DFT results

r²SCAN predicts that Na₂ScTiS₄ (space group P2/m) has a distance to the next valence band of its spin of 1.73 eV.
r²SCAN predicts that TlPd₂F₅ (space group Imma) has a distance to the next valence band of its spin of 0.62 eV.
r2SCAN+U predicts that Ba₂ZrVO₆ (space group I4/mmm) has a distance to the next valence band of its spin of 1.10 eV.
r2SCAN+rVV10 predicts that Na2Sr3NpS6 (space group C2/m) has a distance to the next valence band of its spin of 0.00 eV.